DFT results

Compound, Method, Remark, Static dielectric constant
a-Al0.55Hf0.45O0.83N0.6, DFT-r2SCAN, a learned potential made the glass, 16.6